Calculated properties

Within PBEsol+DMFT, Cr2Te3 (R-3) (on the lattice of Ti2Te3) is found to have a largest lasting moment of a d shell in the paramagnet of 3.442 μB and a largest instantaneous moment of a d shell of 3.659 μB. Within PBEsol+DMFT, VBaS2H (P4/mmm) is found to have a largest lasting moment of a d shell in the paramagnet of 1.920 μB, a largest instantaneous moment of a d shell of 2.408 μB and a mass enhancement of the quasiparticles of 3.710. Within PBEsol+DMFT, SrCaCu4O6 (Pmm2) is found to have a largest lasting moment of a d shell in the paramagnet of 0.815 μB and a largest instantaneous moment of a d shell of 0.930 μB. Within PBEsol+DMFT, Co7Au (Fm-3m) is found to have a largest lasting moment of a d shell in the paramagnet of 1.131 μB, a largest instantaneous moment of a d shell of 1.747 μB and a mass enhancement of the quasiparticles of 3.089. Within PBEsol+DMFT, LaMnIn5 (P4/mmm) (+0.5% biaxial strain in the (100) plane) is found to have a largest lasting moment of a d shell in the paramagnet of 2.939 μB and a largest instantaneous moment of a d shell of 3.212 μB. Within PBEsol+DMFT, LiY2RuO6 (P21/c) (on the lattice of LiLa2RuO6) is found to have a largest lasting moment of a d shell in the paramagnet of 2.382 μB and a largest instantaneous moment of a d shell of 2.695 μB. Within PBEsol+DMFT, NbGa4O8 (C2/m) is found to have a largest lasting moment of a d shell in the paramagnet of 0.221 μB, a largest instantaneous moment of a d shell of 1.431 μB and a mass enhancement of the quasiparticles of 1.197. Within PBEsol+DMFT, PdRh (I4_1/amd) is found to have a largest lasting moment of a d shell in the paramagnet of 0.257 μB, a largest instantaneous moment of a d shell of 1.315 μB and a mass enhancement of the quasiparticles of 1.296. YFeIn5 (P4/mmm) was studied in PBEsol+DMFT (remark: not the ground state), where its largest lasting moment of a d shell in the paramagnet equals 1.373 μB, its largest instantaneous moment of a d shell equals 2.119 μB and its mass enhancement of the quasiparticles equals 2.318. Al5CuIrTi (P3m1) was studied in PBEsol+DMFT, where its largest lasting moment of a d shell in the paramagnet equals 0.213 μB, its largest instantaneous moment of a d shell equals 1.690 μB and its mass enhancement of the quasiparticles equals 1.122. Within PBEsol+DMFT, Ir4FeSr2Ge3 (P-4m2) is found to have a largest lasting moment of a d shell in the paramagnet of 2.579 μB and a largest instantaneous moment of a d shell of 2.790 μB. Within PBEsol+DMFT, AlPd3 (Pm-3m) is found to have a largest lasting moment of a d shell in the paramagnet of 0.042 μB, a largest instantaneous moment of a d shell of 0.698 μB and a mass enhancement of the quasiparticles of 1.069.